Calculated properties

Q: What does HSE06 give for CuAu-ordered CuAlSe2?
A: The computed smallest valence-to-conduction band separation at the same k-point is 1.91 eV.
In the lab, CuAlSe2 (I-42d) shows a band gap of 2.6 eV.

Q: What does r2SCAN give for LiZnAl4As5 (space group I-4, no. 82)?
A: The ρ is 3.93 g cm⁻³, the ΔE vs. competing phases is 31 meV/atom and the cohesive energy is 3.48 eV/atom.